DFT results

[rev-vdW-DF2] TiNbSe4 (Cmmm, orthorhombic): density of states at the Fermi level = 0.520 states/eV per atom
[LDA+U] Sr3VMnO8 (R3m, rhombohedral), biaxial ε_∥ = +2%, (0001) plane: electron effective mass = 1.71 m_e
[GGA-PBE] CuAu-ordered Al0.5Ga0.5As (P-4m2, tetragonal): lowest optical phonon at the zone centre (negative if imaginary) = 86.19 cm⁻¹
[GGA-PBEsol] Ti5CN4 (R-3m): density of states within about 0.2 eV of the Fermi level = 0.390 states/eV per atom
[GGA-PBE] Ru2TiAl3 (Pmmm, orthorhombic): density of states within about 0.4 eV of the Fermi level = 0.582 states/eV per atom
[PET-MAD-S 1.6+D3(BJ) (machine-learned potential)] Zn6STe5 (Cm): lowest optical phonon at the zone centre (negative if imaginary) = 45.61 cm⁻¹
[rSCAN] Sc2AlGaO6 (Cm), +2.4% biaxial strain in the (010) plane, other dimensions held: electron effective mass = 0.56 m_e
[LDA] δ-MoN (P63mc, hexagonal), biaxial ε_∥ = +2.25%, (0001) plane: strain normal to the (0001) plane = -1.424 %
[PBE+D3(BJ)] ordered Cd0.5Zn0.5Te0.5Se0.5 (R3m, rhombohedral), +3.6% shear, axes [1-100] and [0001] (remark: doubtful: it includes the strain energy of another functional's geometry): energy relative to the unstrained cell = 1.679 meV/atom
[GGA-PBE] MoNi4 (I4/m, tetragonal), biaxial ε_∥ = +1.5%, (001) plane: strain normal to the (001) plane = -1.879 %
[GGA-PBE] Zr3GeO8 (Amm2): electron effective mass = 0.76 m_e
[GW (G0W0@PBE)] Si2CO6 (C2, monoclinic), uniaxial strain ε = -2.4% along [010]: theoretical smallest direct gap = 9.687 eV
[GGA-PBEsol] Ba2HfPbO6 (P4/mmm, tetragonal) (remark: doubtful): hole mass (harmonic mean over directions) = 0.687 m_e
[PET-OMat-S (machine-learned potential)] Ti2NbCN2 (I4mm, tetragonal): shear modulus (Hill average) = 161.0 GPa, Young's modulus (Hill average) = 400.6 GPa, elastic constant C11 = 498.7 GPa, elastic constant C12 = 191.9 GPa, elastic constant C13 = 133.7 GPa, elastic constant C33 = 442.3 GPa
[GGA-PBE] ordered Cd0.5Hg0.5S0.5Te0.5 (R3m, rhombohedral), biaxial ε_∥ = -3%, (0001) plane (remark: without LO-TO splitting): highest zone-center phonon = 245 cm-1
[GGA-PBE] ZrNiAl (P-62m, hexagonal), biaxial ε_∥ = +1%, (11-20) plane: volume = 16.2 Å³/atom
[GGA-PBE] NbMo (Cmmm, orthorhombic): density of states within about 0.2 eV of the Fermi level = 0.639 states/eV per atom, mean Fermi velocity = 7.513 10⁵ m/s
[GGA-PBEsol] In2Ga3AlP6 (Cm), +1.6% biaxial strain in the (100) plane, other dimensions held: hole mass (harmonic mean over directions) = 0.232 m_e, energy relative to the unstrained cell = 6.107 meV/atom, mean in-plane stress, positive in tension = 2.814 GPa
[GGA-PBE] Al2O3 (R3m, rhombohedral), uniaxial strain ε = -0.75% along [11-20]: energy relative to the unstrained cell = 0.435 meV/atom, uniaxial stress, positive in tension = -1.850 GPa
[rev-vdW-DF2] SnReSe4 (P-3m1, trigonal), P = 1 GPa: magnetic moment = 0.15 μB/atom
[r²SCAN] HfV5CN5 (P3m1, trigonal), biaxial ε_∥ = -1.2%, (0001) plane: lattice constant a = 2.814 Å, lattice constant c = 16.03 Å, density = 7.783 g/cm³, mean distance to the nearest neighbour = 2.080 Å, shortest distance from V to its first shell of neighbours = 2.047 Å, longest distance from V to its first shell of neighbours = 2.094 Å
[PBE0] GdYO3 (P3m1): magnetic moment = 1.40 μB/atom
[GGA-PBE] HfZrGe2O8 (Pmmm), +2% biaxial strain in the (001) plane: longest distance from Hf to its first shell of neighbours = 2.113 Å, strain normal to the (001) plane = -0.681 %
[HSE06] Sr3HfTi2O9 (P4/mmm), +0.8% biaxial strain in the (110) plane: theoretical smallest direct gap = 3.574 eV